We ran HSE06 on orthorhombic CsSnBr3 [Pnma] and found that its theoretical band gap is 1.3 eV. When YFeC [I4/mmm] is calculated with r²SCAN, the highest magnetic moment on any atom is 2.31 μ_B, the μ0M is 0.00 T and the magnitude of the spin polarisation of the Fermi-level density of states is 0.0 %. When EuNiIr [Imma] is calculated with r²SCAN, the theoretical density is 13.08 g/cm³, the formation energy with respect to competing phases is -15 meV/atom, the cohesive energy is 5.08 eV/atom and the DOS at EF is 1.12 per eV per atom. We ran r2SCAN+rVV10 on ThSeS [P6̄2m] and found that its relative mass loss Δm/m0 for the first Se removal step is 23.0 %.